Calculated properties

Cu8Zn4Al7Ga (space group Fmm2) by DFT-PBEsol => V/N 14 Å³ per atom
Ba2IrGa (space group R3m) by DFT-r2SCAN => V/N 38 Å³ per atom
Fe$_2$TiZn$_{20}$ (space group No. 227) by DFT-r2SCAN => V/N 14 Å³ per atom
Al$_5$GaLa$_2$ (space group No. 38) by DFT-PBEsol => V/N 22 Å³ per atom